{"compound": "tetragonal Ba3Lu2O6", "space_group": "I4/mmm, No. 139", "method": "PBEsol", "reciprocal of the direction-averaged inverse hole effective mass [mₑ]": 1.700, "G_H [GPa]": 41.07, "VRH-averaged elastic modulus E [GPa]": 108.0, "second-order elastic constant C11 [GPa]": 145.5, "second-order elastic constant C12 [GPa]": 96.38}
{"compound": "hexagonal AsTeF", "space_group": "P63mc, No. 186", "method": "SOGGA", "reciprocal of the direction-averaged inverse hole effective mass [mₑ]": 0.642}
{"compound": "KLaSTe", "space_group": "R3m", "method": "PBEsol", "reciprocal of the direction-averaged inverse hole effective mass [mₑ]": 0.587, "G_H [GPa]": 19.11, "VRH-averaged elastic modulus E [GPa]": 48.01, "second-order elastic constant C11 [GPa]": 66.06, "second-order elastic constant C12 [GPa]": 21.03}
{"compound": "cubic ordered SrBr1.75Cl0.25", "space_group": "P-43m, No. 215", "method": "PBEsol+D3(BJ)", "reciprocal of the direction-averaged inverse hole effective mass [mₑ]": 0.875}
{"compound": "tetragonal ScGaAl2N4", "space_group": "P-42m, No. 111", "method": "r²SCAN", "reciprocal of the direction-averaged inverse hole effective mass [mₑ]": 2.269}
{"compound": "orthorhombic Cu2TiTe3", "space_group": "Imm2, No. 44", "method": "HSE06", "remark": "doubtful", "reciprocal of the direction-averaged inverse hole effective mass [mₑ]": 0.506}
{"compound": "monoclinic AgZnVS2O2", "space_group": "C2, No. 5", "method": "BLYP", "reciprocal of the direction-averaged inverse hole effective mass [mₑ]": 0.801}
{"compound": "orthorhombic Ag2ZrSeTe2", "space_group": "Cmc21, No. 36", "method": "r²SCAN", "remark": "doubtful", "reciprocal of the direction-averaged inverse hole effective mass [mₑ]": 0.614}